Computed values

- Sr2Zr(CN2)4 (Pmna): hybrid DFT (HSE06) calculated least direct gap 3.67 eV
- KTaW2O9 (C2): DFT (r2SCAN) electronic permittivity 4.63, lowest optical vibration -33 cm⁻¹, highest vibration at Γ, with the longitudinal shift 989 cm⁻¹, largest principal refractive index 2.20, largest principal Born charge of Ta 10.25 e
- RbCaI3 (R3c): r²SCAN+rVV10 energy of formation -1.78 eV/atom
- barium chlorite (C2/m): DFT (r2SCAN) net moment 0.00 μB/atom
- NaGe2N3 (Cmc21): DFT (r2SCAN) energy of formation -0.34 eV/atom
- potassium difluoroiodate (P21): DFT (r2SCAN) electronic permittivity 2.73
- KNbSe2 (P63mc): r²SCAN+rVV10 energy of formation -1.20 eV/atom
- SrCoO2 (Fmmm): DFT (r2SCAN) (remark: or more) hole mass in the heaviest direction 50 mₑ
- GeSiAs2O7 (P1): hybrid DFT (HSE06) calculated least direct gap 5.86 eV
- BaCaSn (Pnma): DFT (r2SCAN) density 4.30 g/cm³, energy above competing phases -58 meV/atom, cohesive energy 3.29 eV/atom
- Co2NiSi6 (P-3m1): DFT (r2SCAN) phonon-limited resistivity at 300 K 8.1 μΩ cm
- Tl3SI (R3c): r²SCAN+rVV10 energy of formation -0.38 eV/atom
- SrRe2O8 (P4/nnc): DFT (r2SCAN) (remark: without LO-TO splitting) top optical phonon 1022 cm-1
- SrCa2Rh (Cmcm): DFT (r2SCAN) net moment 0.00 μB/atom
- SrCaHg4 (P6/mmm): DFT-PBEsol logarithmic mean energy of the phonons that couple 5.5 meV, London penetration depth without defects 54 nm, coherence length without defects 1242 nm, product of λ and the phonons' mean square energy 34 meV²
- 2H-CdI2 (P-3m1): DFT (r2SCAN) mean electron mass 0.53 m_e